DFT results

K2Te (Fm-3m), +1% biaxial strain in the (110) plane, other dimensions held by PBE => average nearest-neighbor distance 3.584 angstrom, d_min(Te–first shell) 3.584 angstrom, longest center-to-vertex distance in the Te coordination polyhedron 3.599 angstrom
B2 NiAl by MACE-MPA-0 (machine-learned potential) (remark: without LO-TO splitting) => ω_max(Γ) 275 cm^-1
In₅Ag₉ (#156) by PBE => calculated band-gap energy 0.00 eV
ordered MoS₁.₅Te₀.₂₅Se₀.₂₅, ultrathin sheet, strained +1.5% along both in-plane axes by PBEsol (remark: doubtful) => electron affinity χ 4.60 eV